Computed values

SrCa2Al in P4/mmm, tetragonal
functional: HSE
bulk modulus: 21 GPa

Ga2SnS in I-42d, tetragonal
functional: LDA
bulk modulus: 57 GPa

PbZrF6 in Fm-3m, cubic
functional: LDA
bulk modulus: 57 GPa

CsRbGeCl4 in I4mm, tetragonal
functional: LDA
bulk modulus: 26 GPa

Ta5Rh in C2/m
functional: PET-OMat-S (machine-learned potential)
bulk modulus: 207 GPa

Mg3ZnSe3Te in Cm, monoclinic
functional: GGA-PBEsol
bulk modulus: 47 GPa

SrBaAl2 in Amm2, orthorhombic
functional: HSE
bulk modulus: 25 GPa

CaBiAsO6 in P312
functional: MACE-MPA-0 (machine-learned potential)
bulk modulus: 102 GPa